When orthorhombic Tl2CuCrS4 (Fddd, #70) is calculated with DFT (r2SCAN), the Fermi-level DOS including spin-orbit effects is 0.27 per eV per atom. When monoclinic Ag6Se2F (C2/m, #12) is calculated with DFT (r2SCAN), the color coordinate L* is 67, the CIELAB a* is 2, the b* (CIELAB color) is -2 and the metric chroma C*_ab is 3. When orthorhombic CaYIr2Al (Imm2, #44) is calculated with DFT (r2SCAN), the electronic DOS at the Fermi energy is 0.51 per eV per atom. When Pr3PtI3 (I4132) is calculated with r2SCAN+rVV10 (remark: 4f levels left out), the calculated band gap with SOC is 0.00 eV. We ran DFT (r2SCAN) on HfZr2Zn2 (P4/mbm) and found that its free-carrier plasma frequency is 3.50 eV, its Fermi velocity v_F (rms) is 2.72 ×10⁵ m/s, its ρλ is 12.4 ×10⁻¹⁶ Ω m², its minimum plasma frequency is 2.57 eV, its ħω_p (max) is 4.85 eV and its resistivity–mean free path product along the best axis is 6.94 ×10⁻¹⁶ Ω m². We ran DFT (r2SCAN) on tetragonal NbRh2Al3 (P4/mmm, #123) and found that its ε′(633 nm) is -2.2 and its ε_2 at 633 nm is 19. When monoclinic MnAt2O6 (P21, #4) is calculated with r2SCAN+U, the volume per atom is 15 Å³ per atom. We ran r2SCAN+U on triclinic La5MnOs3O16 (P-1, #2) and found that its calculated a_V (lowest direct gap) is 1.41 eV, its normalized volume derivative of the magnetic moment, (V/M)(dM/dV) is 0.63 and its bulk modulus B is 150 GPa. We ran DFT (r2SCAN) on monoclinic Zn4Al3 (C2/m, #12) and found that its volume per atom is 16 Å³ per atom. When tetragonal Cu2PdSnS4 (I-42m, #121) is calculated with DFT (r2SCAN), the free-carrier plasma frequency is 3.12 eV, the Fermi velocity v_F (rms) is 3.21 ×10⁵ m/s, the ρλ is 17.7 ×10⁻¹⁶ Ω m², the minimum plasma frequency is 3.00 eV, the ħω_p (max) is 3.34 eV and the resistivity–mean free path product along the best axis is 16.1 ×10⁻¹⁶ Ω m². We ran DFT (r2SCAN) on Sr2Pt4AgIn3 (P-4m2) and found that its absorptive part ε_2 of the interband dielectric function averaged from 800 to 2500 nm is 41. We ran DFT (r2SCAN) on orthorhombic PuTc4As2 (Cmmm, #65) and found that its free-carrier plasma frequency is 1.31 eV, its Fermi velocity v_F (rms) is 2.16 ×10⁵ m/s, its ρλ is 66.9 ×10⁻¹⁶ Ω m², its minimum plasma frequency is 0.75 eV, its ħω_p (max) is 1.55 eV and its resistivity–mean free path product along the best axis is 48.6 ×10⁻¹⁶ Ω m².